Ti3IrTe6 (R-3) by r²SCAN -> field gradient Vzz (Ir) -3.36 ×10²¹ V/m², field gradient's asymmetry (Ir) 0.00, quadrupole coupling size (Ir) 66.4 MHz, highest NQR line (Ir) 33.2 MHz
SrLaSi2 (Cmcm) by r²SCAN -> field gradient Vzz (Sr) -2.13 ×10²¹ V/m², field gradient's asymmetry (Sr) 0.06, quadrupole coupling size (Sr) 15.7 MHz, highest NQR line (Sr) 2.62 MHz, field gradient Vzz (La) 11.7 ×10²¹ V/m², field gradient's asymmetry (La) 0.17
Ca2IrGe2 (P4/mbm) by r²SCAN -> field gradient Vzz (Ir) 30.5 ×10²¹ V/m², field gradient's asymmetry (Ir) 0.00
NpOsPN (P4/nmm) by r²SCAN -> field gradient Vzz (Os) 25.5 ×10²¹ V/m², field gradient's asymmetry (Os) 0.00, quadrupole coupling size (Os) 531 MHz, highest NQR line (Os) 265 MHz
Sr2Pt3Zn (P63/mmc) by r²SCAN -> field gradient Vzz (Pt) -29.4 ×10²¹ V/m², field gradient's asymmetry (Pt) 0.61
TaPtCu (Imm2) by r²SCAN -> field gradient Vzz (Ta) 1.63 ×10²¹ V/m², field gradient's asymmetry (Ta) 0.67, field gradient Vzz (Pt) 1.22 ×10²¹ V/m², field gradient's asymmetry (Pt) 0.65
Pt3Cu4 (R-3) by r²SCAN -> field gradient Vzz (Pt) 1.26 ×10²¹ V/m², field gradient's asymmetry (Pt) 0.92
Y4NiBi (P21/m) by r²SCAN -> field gradient Vzz (Ni) 7.31 ×10²¹ V/m², field gradient's asymmetry (Ni) 0.82, quadrupole coupling size (Ni) 28.6 MHz, highest NQR line (Ni) 15.8 MHz, field gradient Vzz (Bi) -21.6 ×10²¹ V/m², field gradient's asymmetry (Bi) 0.24